Simulation summary

Task: estimate the r2SCAN with semicore states result for an O atom (bonded to 3 Ga at 1.86 to 1.97 Å) in a-InGaZnO4 (cooling rate 270 K/ps) (quenched, defect-free, sample ID 4) (remark: such values missed their lab check; a learned potential made the glass).
Answer: quadrupole coupling C_Q of ¹⁷O 6.26 MHz